Calculated properties

Ti$_{2}$Co (I4/mmm), (110) surface plane, 10.4-Å-thick slab; r2SCAN meta-GGA; net spin moment: 0.21 Bohr magnetons per atom
GdLa$_{2}$O$_{3}$ (P$\bar{3}$m1), (10$\bar{1}$0) surface plane, 6.1-Å-thick slab; HSE06 hybrid DFT; net spin moment: 1.19 Bohr magnetons per atom
Co$_{2}$Pt$_{4}$CuAl (Cm), (010) surface plane, 5.4-Å-thick slab; HSE06 hybrid DFT; net spin moment: 0.63 Bohr magnetons per atom
Cs$_{2}$OsCl$_{5}$Br (I4mm), (100) surface plane, 14.6-Å-thick slab; HSE12s; net spin moment: 0.22 Bohr magnetons per atom
ZnMoF6 (R-3), (11-20) surface, 10.4 Å film; HSE06 hybrid DFT; net spin moment: 0.25 Bohr magnetons per atom
CoCu$_{8}$ (I4/mmm), (100) surface plane, 11.3-Å-thick slab; DFT-LDA; net spin moment: 0.11 Bohr magnetons per atom
Co$_{2}$PtNi$_{3}$Al$_{6}$ (P2/m), (100) surface plane, 6.1-Å-thick slab; r2SCAN+rVV10; net spin moment: 0.18 Bohr magnetons per atom
HfTi$_{2}$VO$_{8}$ (Immm); HSE06 hybrid DFT; net spin moment: 0.08 Bohr magnetons per atom
Fe$_{3}$Ni$_{2}$ (Pmna), (100) surface plane, 8.0-Å-thick slab; GGA-PBEsol; net spin moment: 1.85 Bohr magnetons per atom
VPt3 (Pm-3m), (311) surface, 3.5 Å film; GGA-PBEsol; net spin moment: 0.30 Bohr magnetons per atom
Cr$_{4}$AgZnTe$_{2}$Se$_{6}$ (R3m); GGA-PBEsol; net spin moment: 0.80 Bohr magnetons per atom
Cu2V2O7 (Fdd2), (010) surface, 5.1 Å film; r2SCAN+D3(BJ) (remark: not the ground state); net spin moment: 0.18 Bohr magnetons per atom
Fe4ZnGa (C2/m), (010) surface, 6.0 Å film; r2SCAN meta-GGA; net spin moment: 1.78 Bohr magnetons per atom
CoPd3Ni3 (Imm2); r2SCAN meta-GGA; net spin moment: 0.77 Bohr magnetons per atom
Ag2MoBr6 (R-3), sheet, 1 layer; rVV10; net spin moment: 0.22 Bohr magnetons per atom
Co$_{2}$NiAg (I4/mmm), (100) surface plane, 7.1-Å-thick slab; GGA-PBEsol; net spin moment: 1.06 Bohr magnetons per atom
Co$_{4}$Ni$_{5}$ (I4/mmm), (001) surface plane, 6.9-Å-thick slab; r2SCAN+rVV10; net spin moment: 1.26 Bohr magnetons per atom
VP2S6 (R3); rVV10; net spin moment: 0.11 Bohr magnetons per atom
TaMn$_{4}$Cd (F$\bar{4}$3m); r2SCAN meta-GGA; net spin moment: 1.20 Bohr magnetons per atom
Ca2MnBr6 (C2/m); HSE06 hybrid DFT; net spin moment: 0.56 Bohr magnetons per atom
CrMn$_{2}$Al (P4/mmm); GGA-PBEsol; net spin moment: 0.21 Bohr magnetons per atom
FeCo$_{5}$ (P4/mmm); TM; net spin moment: 1.81 Bohr magnetons per atom
IrCo (P$\bar{3}$m1), (10$\bar{1}$0) surface plane, 4.6-Å-thick slab; GGA-PBEsol; net spin moment: 0.89 Bohr magnetons per atom
MoO$_{2}$, slab model of the (111) surface, approximately 8 Å thick, with S on the outermost O sites; HSEsol (remark: doubtful: the run may have ended in a false, metastable or unconverged electronic or spin state); net spin moment: 0.22 Bohr magnetons per atom